Simulation summary

a collision-limit estimate on ωB97M(2)//PBE0-D3(BJ) gives the gas-phase reaction MoCp(CO)2(NO) → Mo(CO)2(NO) + Cp (remark: not checked against measurements; far from the other functionals) a log10 of an upper bound on the high-pressure rate constant in s⁻¹ (200 °C) of -38.5, a log10 of an upper bound on the high-pressure rate constant in s⁻¹ (300 °C) of -28.1 and a log10 of an upper bound on the high-pressure rate constant in s⁻¹ (400 °C) of -20.8.

r2SCAN+rVV10 gives a free-standing (100) film of 12 cation layers cut from antipolar orthorhombic (Pbca) Hf0.5Zr0.5O2 (indexed on a 10.0 × 5.2 × 5.1 Å cell, Hf and Zr in alternate planes, bare) (remark: not checked against measurements) an effective coordination number in cation layer 1 (counted from the surface, mean of both faces) of 5.4, an effective coordination number in cation layer 2 (counted from the surface, mean of both faces) of 6.8, an effective coordination number in cation layer 3 (counted from the surface, mean of both faces) of 6.9, an effective coordination number in cation layer 4 (counted from the surface, mean of both faces) of 6.9, an effective coordination number in cation layer 5 (counted from the surface, mean of both faces) of 6.9 and an effective coordination number in cation layer 6 (counted from the surface, mean of both faces) of 6.9.